a substrate-free Hf0.5Zr0.5O2 film 6 cation layers thick, cut parallel to the (101) plane of the tetragonal P42/nmc crystal (hkl referred to a 3.6×3.6×5.2 Å cell, Hf/Zr alternating planes, clean surfaces, 2 In substituting Hf and 1 O vacancy per 45 Å², dopants in the topmost cation layer) was studied in r2SCAN+rVV10 (remark: not checked against measurements; includes the doped film's leaving its phase), where its mean effective coordination number of In equals 4.75, its mean bond length of In equals 2.162 Å, its mean Bader charge of In equals 1.94 e, its shortest distance from In to In equals 3.49 Å, its shortest distance from In to O vacancy equals 2.41 Å and its mean change in the bond vectors far from the dopants equals 0.48 Å.